Simulation summary

HSE06+D3(BJ) gives a sheet of bismuth sulphide (bilayer, parallel stacking, S above subsurface S) an electron affinity χ of 5.2 eV.